Calculated properties

r2SCAN gives the Ge_{Sb} defect (site 4 of 4) in Ga₅Al₂Sb₇ [I4̄m2] (substituted fraction x = 1/14) a length of lattice vector a of 4.331 Å, a c of 42.64 Å, a mean dopant–neighbour distance over the 4 closest atoms of 2.469 Å and a per-atom volume change ΔV/V0 of -1.568 %.
HSE06+D3 predicts that ordered InSe₀.₇₅S₀.₂₅ [P2/m] has a length of lattice vector a of 6.905 Å, a b of 3.989 Å, a c of 17.12 Å, a mass density of 5.129 g cm⁻³, an average nearest-neighbour interatomic distance of 2.594 Å and a conventional-cell β of 90.27 degrees.
r2SCAN gives the Sb_{Se} defect in ordered MgSe₀.₅Te₀.₅ [P4/mmm] (12.5% Sb-doped) a length of lattice vector a of 4.075 Å, a c of 5.753 Å, a mean dopant–neighbour distance over the 6 closest atoms of 2.978 Å and a per-atom volume change ΔV/V0 of 1.466 %.
r2SCAN gives Cl substituting for Se (4-fold site) in Sr2SnSe4 [Ama2] (1 in 16) a length of lattice vector a of 10.44 Å, a b of 10.93 Å, a c of 7.548 Å, a mean distance between the dopant and the closest atom of 2.827 Å and a per-atom volume change ΔV/V0 of -0.379 %.